{"compound": "C1 N2 Ti2 Zr1", "space_group": "#156", "method": "DFT (PBEsol)", "formation energy [eV per atom]": -1.58}
{"compound": "chalcopyrite CuGaSe₂ (110)", "space_group": "#122", "system": "5.9 Å thick film", "method": "WC", "computed band gap [eV]": 0.68, "experiment": "bulk CuGaSe2 (chalcopyrite, I-42d): band gap = 1.63 eV (298 K, one of two listed values)"}
{"compound": "As2 Cd2 Sr1 (0001)", "space_group": "#164", "system": "14.7 Å thick film", "method": "HSEsol", "ionization energy [eV]": 4.57}
{"compound": "Ge1 Si2 Sn1 V12", "space_group": "#202", "method": "DFT (PBE)", "energy of mixing from V6GeSi and V6SnSi in the Pm-3 structure [meV/atom]": -4.548}
{"compound": "Au2 Nb3 (001)", "space_group": "#139", "system": "7.6 Å thick film", "method": "DFT (PBEsol)", "surface energy [J/m²]": 1.82}
{"compound": "alpha-TiO", "space_group": "C2/m", "system": "(010) surface, 8.3 Å film", "method": "DFT (PBE)", "density of states within about 0.2 eV of the Fermi level [states/eV per atom]": 0.399}
{"compound": "Mo4 P6 Ta1 W1", "space_group": "#25", "system": "neutral vacant P site (site 2 of 4), 24-site supercell", "method": "vdW-DF-cx", "density of states within about 0.4 eV of the Fermi level [states/eV per atom]": 0.501}
{"compound": "BiNbS2Se2", "space_group": "Pm", "system": "sheet, 3 layers", "method": "hybrid DFT (HSE06)", "remark": "doubtful", "electron affinity [eV]": 5.15}
{"compound": "Te", "system": "thin film exposing the (0001) face, around 8 angstroms thick, outermost tellurium swapped out for sulfur", "method": "DFT (PBEsol)", "height between the outermost atoms [Å]": 4.059}
{"compound": "CoNiAl2", "space_group": "P4/mmm", "system": "Au substituting for Ni, 25% Au", "method": "DFT (PBE)", "density of states within about 0.4 eV of the Fermi level [states/eV per atom]": 0.463, "spin polarisation near the Fermi level [%]": 1.92, "net spin moment of the cell [μB]": 2.59, "largest spin moment on one atom [μB]": 0.640}
{"compound": "Si1 Ta2", "space_group": "#140", "system": "Ni incorporated on the Si sublattice, site fraction 1/8", "method": "SevenNet-0 (machine-learned potential)", "substitution energy [eV]": 0.98}
{"compound": "Ca1 F1 H1 (110)", "space_group": "#216", "system": "7.7 Å thick film", "method": "DFT (PBE)", "surface energy [J/m²]": 0.53}